At the r2SCAN level, a neutral Mn-site vacancy in MnRh₄AuGa₂ (P4/mmm) (32-atom simulation cell) shows an average DOS within approximately ±0.4 eV of the Fermi level of 0.865 states/eV per atom, a spin polarization near the Fermi level of 15.00 %, a total magnetic moment per cell of 9.815 Bohr magnetons and a largest local spin magnetic moment μ_spin of 3.410 Bohr magnetons.
According to HSE06, a F dopant on an O site (4-fold site) in Ti₃O₄ (I4/mmm) (1 in every 20 substituted) (remark: doubtful: the cells may differ in a second way, such as a distortion that only some of them made, so their differences needn't come from the stated change) has an average DOS within approximately ±0.4 eV of the Fermi level of 0.205 states/eV per atom.
According to MS-PBEl, L12 Ni₃Ge (Pm3̄m) has an average DOS within approximately ±0.4 eV of the Fermi level of 0.633 states/eV per atom.
At the HSEsol level, TiMo2TaS8 (P-6m2) shows an average DOS within approximately ±0.4 eV of the Fermi level of 0.213 states/eV per atom.
According to r2SCAN, a neutral Mg-site vacancy (next to 2 Ag, 5 La, 4 Mg and 1 Rh) in Mg₄La₂RhAg (Amm2) (32-atom simulation cell) has an average DOS within approximately ±0.4 eV of the Fermi level of 0.617 states/eV per atom.
According to r2SCAN, neutral Si on the Ti site (next to 8 Si and 4 Ti) in ZrTi₃V₂Si₆ (Pm) (24-atom simulation cell) has an average DOS within approximately ±0.4 eV of the Fermi level of 0.611 states/eV per atom.
At the SG4 level, a Zr dopant on a Hf site (site 2 of 2) in SrHf₃As₄ (P6₃/mmc) (1 in every 18 substituted) shows an average DOS within approximately ±0.4 eV of the Fermi level of 0.363 states/eV per atom.
According to vdW-DF2, Nb₅Sn (C2/m) has an average DOS within approximately ±0.4 eV of the Fermi level of 0.942 states/eV per atom.
At the N12 level, a Sb dopant on a S site (site 3 of 5) in Sn₄S₅SeTe₂ (Pm) (1 in every 10 substituted) shows an average DOS within approximately ±0.4 eV of the Fermi level of 0.276 states/eV per atom.
According to HSEsol, La₃Y₃ScSe₈ (R3̄m) has an average DOS within approximately ±0.4 eV of the Fermi level of 0.405 states/eV per atom.
According to HSEsol, neutral Cu on the Ti site (14-fold site) in Ti₂Ni₂Cu₂InAl (P4̄m2) (32-atom simulation cell) has an average DOS within approximately ±0.4 eV of the Fermi level of 0.338 states/eV per atom.
At the PBEsol level, a neutral Ti-site vacancy in a sheet of Hf₂TiSe₆ (36-atom simulation cell) shows an average DOS within approximately ±0.4 eV of the Fermi level of 0.419 states/eV per atom.
According to SG4, neutral Zr on the In site in Zr₃InN₂ (P6₃/mmc) (36-atom simulation cell) has an average DOS within approximately ±0.4 eV of the Fermi level of 0.488 states/eV per atom.
According to PBEsol, a Sn dopant on a Ga site in WRu₂Ga (P4/mmm) (1 in every 8 substituted) has an average DOS within approximately ±0.4 eV of the Fermi level of 0.634 states/eV per atom.
At the r²SCAN+SOC level, neutral Pd on the Ga site in TaPd₉Ga₂ (P4/mmm) (48-atom simulation cell) shows an average DOS within approximately ±0.4 eV of the Fermi level of 0.538 states/eV per atom.
At the HSE06 level, a neutral Sc vacancy in ScTiCu4In2 (P4/mmm) (32-atom cell) shows an average DOS within approximately ±0.4 eV of the Fermi level of 0.294 states/eV per atom.